Calculated properties

According to BEEF-vdW, a (11-20)-oriented surface of O3-NaTiS2 (R-3m) (slab thickness = 3.5 Å) has a near-Fermi-level density of states (DOS, window half-width ≈ 0.2 eV) of 1.291 states/eV per atom.
According to PBEsol+DMFT, orthorhombic Ca2CuO3 (calcium copper oxide) (Immm) has a largest lasting magnetic moment of any d shell in the paramagnetic regime of 0.750 Bohr magnetons and a largest unscreened (instantaneous) d-shell local moment of 0.906 Bohr magnetons.
According to DFT (r2SCAN), monoclinic MnRuBi2P2 (manganese ruthenium bismuth phosphide) (Pm) (remark: doubtful) has a ΔE_mix vs. P2/m MnRuP4 and P2/m MnRuBi4 of 70.58 meV/atom.
According to HISS, monoclinic Ti2ZrMoTe8 (titanium zirconium molybdenum telluride) (P2/m) (remark: not the ground state) has a maximum spin magnetic moment on a single atom of 2.387 Bohr magnetons.
According to HSE12, Pd substituting for Co in MnCo2CSn (P4/mmm) (1 in 12) has a near-Fermi-level density of states (DOS, window half-width ≈ 0.4 eV) of 0.244 states/eV per atom, a spin polarization near the Fermi level of 10.87 %, a M_tot per cell of 33.1 Bohr magnetons and a maximum spin magnetic moment on a single atom of 3.161 Bohr magnetons.
According to r2SCAN+SOC, the (11-20) surface of ZrNb3C3 (R3m) (7.9 Å film) has an electron work function of 3.37 eV.
According to DFT (r2SCAN), trigonal Au-Ag-In compound AuAg8In3 (P3m1) (remark: doubtful) has a near-Fermi-level density of states (DOS, window half-width ≈ 0.4 eV) of 0.233 states/eV per atom.
According to DFT (r2SCAN), a Fe dopant on a Si site in alpha-cristobalite SiO2 (Fe doping level: 12.5%) has a lattice constant a of 4.968 Å, a c lattice constant of 7.017 Å, a mean distance between the dopant and its 4 nearest neighbours of 1.765 Å and a relative change in volume per atom of 0.488 %.
At the DFT (PBEsol) level, monoclinic SrPdGa2Si (strontium palladium gallium silicide) (C2) shows a near-Fermi-level density of states (DOS, window half-width ≈ 0.4 eV) of 0.338 states/eV per atom, a polycrystalline shear modulus in the Voigt-Reuss-Hill approximation of 37.86 GPa, a polycrystalline Young's modulus (Hill) of 98.46 GPa, a ν_VRH of 0.300, a longitudinal sound velocity vl (polycrystalline) of 4.571 km s⁻¹ and a polycrystalline shear wave velocity of 2.442 km s⁻¹.
At the DFT (LDA) level, a (11-20)-oriented surface of CuPt-ordered InGaSb2 (R3m) (slab thickness = 6.7 Å) shows an ionization potential (IP) of 4.81 eV.
At the DFT (PBEsol) level, rhombohedral Sn4S7O (R3) (remark: doubtful: the cell and its end members may not have kept one structure) shows a ΔE_mix vs. Pa-3 SnO2 and Pa-3 SnS2 of 73.38 meV/atom.
At the HISS level, a (11-20)-oriented surface of trigonal HgZn3S4 (mercury zinc sulfide) (P3m1) (slab thickness = 9.6 Å) shows an electron affinity χ of 3.73 eV.
According to hybrid DFT (HSE06), a (101)-oriented surface of tetragonal Sc-Ni-Cu compound ScNi2Cu4 (I4/mmm) (slab thickness = 11.2 Å) has an electron work function of 4.50 eV.
According to DFT (PBEsol), the (100) surface of In2Ga2AlAs5 (I-4m2) (8.2 Å film) has a specific surface energy of 0.63 J/m².
According to hybrid DFT (HSE06), a (110)-oriented surface of tetragonal In3Te (indium telluride) (P4/mmm) (slab thickness = 13.9 Å) (remark: doubtful: it includes the strain energy of another functional's geometry) has a specific surface energy of 0.28 J/m².
At the DFT (PBEsol) level, tetragonal Ba-Mg-In compound Ba4MgIn (P4/mmm) shows a near-Fermi-level density of states (DOS, window half-width ≈ 0.4 eV) of 1.034 states/eV per atom.
At the hybrid DFT (HSE06) level, a neutral Ir monovacancy in tetragonal BaIr4Ge6 (barium iridium germanide) (I-42m) (33-atom supercell, referenced to the pure elements) (remark: doubtful: it includes the strain energy of another functional's geometry) shows an energy of formation of 2.59 eV.
According to rev-vdW-DF2, a (110)-oriented surface of tetragonal Ba-Mg-Au compound Ba2MgAu (P4/mmm) (slab thickness = 5.7 Å) has a near-Fermi-level density of states (DOS, window half-width ≈ 0.2 eV) of 1.043 states/eV per atom.
At the DFT (r2SCAN) level, a (110)-oriented surface of tetragonal Hf-V-Pt compound Hf2VPt (P4/mmm) (slab thickness = 6.9 Å) shows a net magnetization of 0.76 Bohr magnetons per atom.
According to DFT (r2SCAN), a (110)-oriented surface of tetragonal V-Mo-Ru compound V3Mo2Ru (P4/mmm) (slab thickness = 4.3 Å) has a specific surface energy of 2.91 J/m².
According to TM, a (110)-oriented surface of orthorhombic Mg-Sc-Zr compound MgScZr2 (Pmm2) (slab thickness = 5.1 Å) has a near-Fermi-level density of states (DOS, window half-width ≈ 0.2 eV) of 1.256 states/eV per atom.
According to DFT (PBEsol), a Hg dopant on a Zn site in tetragonal Ni-Au-Zn compound Ni2AuZn (P4/mmm) (site fraction 1/8) has a substitutional energy of 1.07 eV.
According to hybrid DFT (HSE06), a (001)-oriented surface of tetragonal BaIn4Ge2 (barium indium germanide) (P42/mnm) (slab thickness = 6.7 Å) (remark: doubtful: it includes the strain energy of another functional's geometry) has a specific surface energy of 0.42 J/m².
According to hybrid DFT (HSE06), tetragonal Pd-Ni-Cu compound PdNiCu4 (P4/mmm) (remark: doubtful: it includes the strain energy of another functional's geometry) has a ΔEf of -0.01 eV/atom.
According to PET-MAD-S 1.6 (machine-learned potential), tetragonal GaAl4Sb5 (gallium aluminum antimonide) (I-4m2) has a bulk elastic modulus of 51 GPa.
At the HSE06+D3(BJ) level, a neutral Se-on-Te antisite (site 4 of 5) in InSb3SeTe5 (R3m) (40-atom cell, from the pure elements) (remark: doubtful: it includes the strain energy of another functional's geometry) shows an energy of formation of -0.05 eV.
According to DFT (r2SCAN), Sc substituting for In in rock-salt InP (Fm-3m) (1 in 16) has a near-Fermi-level density of states (DOS, window half-width ≈ 0.4 eV) of 0.446 states/eV per atom.
At the DFT (LDA) level, Ag2Cu7 (I4/mmm) (remark: doubtful: it includes the strain energy of another functional's geometry) shows a ΔEf of 0.06 eV/atom.
According to DFT (LDA), neutral antisite Ga on the Se sublattice (site 6 of 6) in trigonal In7GaTe2Se6 (P3m1) (supercell size: 48 atoms) (remark: doubtful) has a M_tot per cell of 0.220 Bohr magnetons and a maximum spin magnetic moment on a single atom of 0.064 Bohr magnetons.
At the DFT (PBEsol) level, a S dopant on a Te site in orthorhombic Sc4As3Te (Cmmm) (site fraction 1/4) shows a near-Fermi-level density of states (DOS, window half-width ≈ 0.4 eV) of 0.282 states/eV per atom.
According to optPBE-vdW, a (11-20)-oriented surface of rhombohedral Mg-Rh-Au-Ag compound Mg4RhAu2Ag (R-3m) (slab thickness = 9.1 Å) has an electron work function of 4.21 eV.
According to hybrid DFT (HSE06), a (11-20)-oriented surface of trigonal SrGeTeO6 (P312) (slab thickness = 10.2 Å) has an electron affinity χ of 4.29 eV.